| crystal | space group | theory | remark | ΔE_f [eV per atom] |
|---|---|---|---|---|
| Al3InSe6 | Cm, #8 | MACE-MPA-0 (machine-learned potential) | - | -0.71 |
| GeNi4Si3 | Pm, #6 | r2SCAN+rVV10 | doubtful: it includes the strain energy of another functional's geometry | -0.44 |
| AlBNP | P-6m2 | PET-MAD-S 1.6+D3(BJ) (machine-learned potential) | - | -0.58 |
| V2Ta3C5 | C2/m | r²SCAN | - | -0.64 |